Calculated properties

| compound | system | method | remark | result |
|---|---|---|---|---|
| reaction Ru(acac)2(CO)2* + O* → Ru(acac)2(CO)* + CO2* on Ru(0001) | acac: acetylacetonate | r²SCAN+rVV10//rev-vdW-DF2 | this method puts whole depositions too far uphill | reaction energy (each species adsorbed separately) -0.05 eV |
| reaction TiCpCl3* + SiCl3* → TiCpCl2* + SiCl4* on Si-terminated TiSi(210) (axes b < c < a) | - | r²SCAN+rVV10//rev-vdW-DF2 | this method puts whole depositions too far uphill | reaction energy (each species adsorbed separately) 1.06 eV |
| bare (110) face of tungsten | reaction Mo(NtBu)2(NMe2)2 → Mo(NtBu)2(NMe2)* + NMe2* (Mo(NtBu)2(NMe2)2 = bis(tert-butylimido)bis(dimethylamido)molybdenum) at a full inhibitor layer of ethanol (bound by EtOH → C2H5O* + ½ H2; 6.7 per nm²), simulation cell cross-section 1.48 nm² | r²SCAN+rVV10 | not checked against measurements; a product has no bond to the surface, and might desorb; the inhibitors move aside, over an unknown barrier | reaction energy (from the separated reactants to the adsorbed products) 1.39 eV |
| reaction Rh(hfac)* → Rh* + hfac* on Rh(111) | hfac: hexafluoroacetylacetonate | RPBE//rev-vdW-DF2 | this method puts whole depositions too far uphill | reaction energy (each species adsorbed separately) 0.21 eV |
| amorphous SiO2 with 4.1 OH per nm² | reaction O-H* + MoCp2H2 → O-MoH(C5H5)2* + H2 (MoCp2H2 = bis(cyclopentadienyl)dihydridomolybdenum) at a full inhibitor layer of bis(dimethylamino)dimethylsilane (bound by SiMe2(NMe2)2 + H* → SiC4H12N* + C2H7N; 2.1 per nm²), less one molecule per cell,, 1.45 nm² cell | r²SCAN+rVV10 | not checked against measurements; one patch of a glass that a learned potential made; the reference layer relaxed to a lower form; the slab has a lower form | reaction energy (from the separated reactants to the adsorbed products) -0.20 eV; reaction energy (from the separated reactants to the separated products) -0.12 eV |
| reaction NbCp(CO)3* → Nb(CO)3* + (Cp)* on Si-terminated NbSi2(10-12) | - | rev-vdW-DF2 | this method puts whole depositions too far uphill; the surface itself rearranges | reaction energy (each species adsorbed separately) 0.45 eV |
| HCOOH(a) → CHOH(a) + O(a) on the Mo(321) facet | - | rev-vdW-DF2 | not checked against measurements | reaction energy (each species adsorbed separately) -1.11 eV |
| reaction Al(Me-amd)(C2H5)* → Al(Me-amd)* + C2H5* on Al-terminated RuAl(100) | Me-amd: N,N'-dimethylacetamidinate | RPBE//rev-vdW-DF2 | this method puts whole depositions too far uphill | reaction energy (each species adsorbed separately) 0.37 eV |